[optB88-vdW//rev-vdW-DF2] Ti(CH3)Cl3* → Ti(CH2)Cl3* + H* on the Si-terminated C54 TiSi2(111) surface with 17.6 H/nm² preadsorbed, in-plane cell area 1.36 nm² (remark: the same calculation in rev-vdW-DF2 missed its lab check on clean surfaces' barriers; the surface itself rearranges; the layer rearranges into a higher form than its reference, and a lower one may exist; it may split as it lands; the layer has a lower arrangement that the search missed; the search may have missed a lower arrangement of the layer; may include a further rebuilding of the surface): activation barrier from the adsorbed reactant = 1.55 eV